Calculated properties

- bismuth niobate in No. 15: HSE06, on the structure from r2SCAN+rVV10, of the electrons alone, at long wavelengths HSE06-calculated refractive-index anisotropy Δn 0.181, refractive index n (HSE06) 2.404
- MoHgAsPSe2 in No. 156: HSE06, on the structure from r2SCAN+rVV10, of the electrons alone, at long wavelengths HSE06-calculated refractive-index anisotropy Δn 1.166, refractive index n (HSE06) 3.782
- vanadium dioxyfluoride in No. 14: HSE06, on the structure from r2SCAN, of the electrons alone, at long wavelengths HSE06-calculated refractive-index anisotropy Δn 0.370, refractive index n (HSE06) 1.917
- β-tellurium dioxide in No. 61: HSE06, on the structure from r2SCAN, of the electrons alone, at long wavelengths HSE06-calculated refractive-index anisotropy Δn 0.336, refractive index n (HSE06) 2.074; vs experiment: size of the birefringence = 0.35 (tellurite, single crystal, at 671 nm), refractive index = 2.18 (tellurite, orthorhombic, at 671 nm)
- ZrSnO3 (zirconium tin oxide) in No. 160: HSE06, on the structure from r2SCAN, of the electrons alone, at long wavelengths HSE06-calculated refractive-index anisotropy Δn 0.089, refractive index n (HSE06) 2.243
- SbSe2 in No. 12: HSE06, on the structure from r2SCAN+rVV10, of the electrons alone, at long wavelengths HSE06-calculated refractive-index anisotropy Δn 1.177, refractive index n (HSE06) 3.649
- PtSiS in P213: HSE06, on the structure from r2SCAN+rVV10, of the electrons alone, at long wavelengths HSE06-calculated refractive-index anisotropy Δn 0.000, refractive index n (HSE06) 3.657
- CdGa2SiN4 in R-3: HSE06, on the structure from r2SCAN, of the electrons alone, at long wavelengths HSE06-calculated refractive-index anisotropy Δn 0.041, refractive index n (HSE06) 1.912
- La2Ti4O11 (lanthanum titanium oxide) in No. 176: HSE06, on the structure from r2SCAN, of the electrons alone, at long wavelengths HSE06-calculated refractive-index anisotropy Δn 0.057, refractive index n (HSE06) 2.354
- InSbTe3 in R3m: HSE06, on the structure from r2SCAN+rVV10, of the electrons alone, at long wavelengths HSE06-calculated refractive-index anisotropy Δn 0.735, refractive index n (HSE06) 4.637
- TiO4Se in No. 7: HSE06, on the structure from r2SCAN+rVV10, of the electrons alone, at long wavelengths HSE06-calculated refractive-index anisotropy Δn 0.147, refractive index n (HSE06) 2.071
- SnGeTe2 in P63mc: HSE06, on the structure from r2SCAN+rVV10, of the electrons alone, at long wavelengths HSE06-calculated refractive-index anisotropy Δn 0.051, refractive index n (HSE06) 4.698
- Ti4Sn5O18 (titanium tin oxide) in No. 150: HSE06, on the structure from r2SCAN, of the electrons alone, at long wavelengths HSE06-calculated refractive-index anisotropy Δn 0.044, refractive index n (HSE06) 2.195
- Ta2MoO8 in Cmm2: HSE06, on the structure from r2SCAN+rVV10, of the electrons alone, at long wavelengths HSE06-calculated refractive-index anisotropy Δn 0.159, refractive index n (HSE06) 2.352
- BeCdZn2P4 (beryllium cadmium zinc phosphide) in No. 7: HSE06, on the structure from r2SCAN, of the electrons alone, at long wavelengths HSE06-calculated refractive-index anisotropy Δn 0.443, refractive index n (HSE06) 3.485
- GdAu3O6 (gadolinium gold oxide) in No. 15: HSE06, on the structure from r2SCAN, of the electrons alone, at long wavelengths HSE06-calculated refractive-index anisotropy Δn 0.283, refractive index n (HSE06) 2.399